{"formula": "Ti6Zn5Sn", "sg": "#65", "xc": "r2SCAN", "electrons per atom (filled shells, Ti 3d)": 3.1, "band centre from the Fermi level (filled shells, Ti 3d) [eV]": -1.63, "electrons per atom (filled shells, Zn 3d)": 9.9, "band centre from the Fermi level (filled shells, Zn 3d) [eV]": -7.35, "electrons per atom (filled shells, Sn 5s)": 1.5, "band centre from the Fermi level (filled shells, Sn 5s) [eV]": -8.36}
{"formula": "Sc14ZrNb", "sg": "#38", "xc": "r2SCAN", "electrons per atom (filled shells, Sc 3d)": 1.8, "band centre from the Fermi level (filled shells, Sc 3d) [eV]": -0.90, "electrons per atom (filled shells, Zr 4d)": 3.3, "band centre from the Fermi level (filled shells, Zr 4d) [eV]": -0.93, "electrons per atom (filled shells, Nb 4d)": 4.7, "band centre from the Fermi level (filled shells, Nb 4d) [eV]": -1.14}
{"formula": "KZnUTe3", "sg": "#11", "xc": "r2SCAN+rVV10", "electrons per atom (filled shells, K 3p)": 6.0, "band centre from the Fermi level (filled shells, K 3p) [eV]": -15.33, "electrons per atom (filled shells, Zn 3d)": 10, "band centre from the Fermi level (filled shells, Zn 3d) [eV]": -8.47, "electrons per atom (filled shells, U 6d)": 2.2, "electrons per atom (filled shells, U 5f)": 3.2}
{"formula": "Ca2InGaF8", "sg": "P2/m", "xc": "r2SCAN", "electrons per atom (filled shells, In 5s)": 1.8, "band centre from the valence band top (filled shells, In 5s) [eV]": -1.54, "electrons per atom (filled shells, In 5p)": 0.4, "band centre from the valence band top (filled shells, In 5p) [eV]": -5.12, "electrons per atom (filled shells, Ga 4s)": 0.4, "band centre from the valence band top (filled shells, Ga 4s) [eV]": -8.59}